Simulation summary

compound	case	method	remark	segregation energy at the most stable site, relative to an interstitial site in bulk Ir (negative = favorable segregation) [eV]
carbon at the coincidence-lattice interface of iridium (111) with the oxygen-terminated (0001) face of α-quartz SiO<sub>2</sub>	A = 0.83 nm² per solute, coincidence lattice of 13:4 surface meshes, azimuthal rotation 13.9°, SiO<sub>2</sub> strained by -0.4% and -0.4%	DFT-r2SCAN	not checked against measurements; an idealized interface, with no sites tried inside the SiO2; the partner has distorted; may depend strongly on the coverage	-2.87
H at the coincidence interface of Ir(111) with β-Si3N4(0001)	one solute atom per 1.60 nm², matched at 25:3 surface cells, rotated by 30°, Si3N4 strained by 3.2% and 3.2%	RPBE	not checked against measurements; an idealized interface, with no sites tried inside the Si3N4	-1.92